Formula & Symmetry & experiment & Functional & Result \\
\hline
Zr9N10 & P6_3/mmc, No. 194 & - & DFT-r2SCAN & K_0 236 GPa \\
Ba2Y2O5 & C2/m, No. 12 & - & the study of doping limits (r2SCAN, against HSE06's band edges) & p-type doping limit above the VBM 0.85 eV \\
Pb2Bi2Te5 & P-3m1, No. 164 & Pb2Bi2Te5 (Pb2Bi2Se5 type, P-3m1): density = 8.1 g/cm³ (film, from lattice parameters, electron diffraction) & r2SCAN+rVV10 & crystallographic density D_x 7.70 g/cc; energy relative to competing phases 68 meV/atom; cohesive energy per atom 2.95 eV/atom; density of states at the Fermi energy 0.07 per eV per atom \\
titanium(III) sulfide & P6_3/mmc, No. 194 & - & r2SCAN+rVV10 & volume per atom 17.8 A^3/atom \\